Formula; Space group; Method; Remark; Mixing enthalpy with respect to R3m B4PAsSb2 and R3m B4PAsBi2 [meV/atom]
B4PAsBiSb; Pm; PBEsol+D3; doubtful: it includes the strain energy of another functional's geometry; 2.547